DFT results

We ran r²SCAN on Mn2Rh4GaGe (R-3m) and found that its permittivity at 633 nm (ε1) is 3.3 and its permittivity at 633 nm (ε2) is 20.
When Sc2RhAs2 (P63/mmc) is calculated with r²SCAN, the permittivity at 633 nm (ε1) is 10 and the permittivity at 633 nm (ε2) is 13.